Computed values

Task: estimate the PET-OMat-S (machine-learned potential) result for the (001) Cu2Sb surface (P4/nmm) (18.5 Å thick).
Answer: surface energy γ 0.6 J/m²

Task: estimate the DFT (PBE) result for the (010) FeB-type NiY surface (6.1 Å thick).
Answer: surface energy γ 1.5 J/m²

Q: What does PET-OMAD-S (machine-learned potential) give for the (010) surface of HfTi3N2 (Amm2) (10.4 Å film)?
A: The surface energy γ is 2.1 J/m².

Q: What does MACE-MPA-0 (machine-learned potential) give for the (10-10) InSn surface (P63/mmc) (15.9 Å thick)?
A: The surface energy γ is 0.3 J/m².

Q: What does PBE+U give for the (0001) face of ecandrewsite (O3TiZn) (4.6 Å thick) (remark: doubtful: it includes the strain energy of another functional's geometry)?
A: The surface energy γ is 0.8 J/m².

Q: What does DFT (PBE) give for the (100) surface of NaMgF3 (Pnma) (8.2 Å film) (remark: doubtful: it includes the strain energy of another functional's geometry)?
A: The surface energy γ is 0.7 J/m².

Q: What does DFT-LDA give for the (11-20) Hg3SeTe2 surface (P3m1) (9.0 Å thick) (remark: doubtful: it includes the strain energy of another functional's geometry)?
A: The surface energy γ is 0.3 J/m².

Q: What does DFT (PBE) give for the (110) alpha-Ta surface (16.3 Å thick)?
A: The surface energy γ is 2.6 J/m².
Measurements on Ta (bcc, Im-3m) find a mean surface energy of 2.8 J/m².

Task: estimate the WC result for the (001) O2V surface (Pnma) (16.8 Å thick) (remark: doubtful: it includes the strain energy of another functional's geometry).
Answer: surface energy γ 1.1 J/m²

Q: What does SevenNet-0 (machine-learned potential) give for the (100) surface of GaAlP2 (P-4m2) (13.6 Å film)?
A: The surface energy γ is 0.8 J/m².

Task: estimate the DFT (PBE) result for the (001) MnP-type PdSi surface (Pnma) (9.1 Å thick) (remark: doubtful: it includes the strain energy of another functional's geometry).
Answer: surface energy γ 1.5 J/m²

Q: What does MACE-MPA-0+D3(BJ) (machine-learned potential) give for the (11-20) AlCdInO4 surface (R3m) (5.0 Å thick)?
A: The surface energy γ is 1.2 J/m².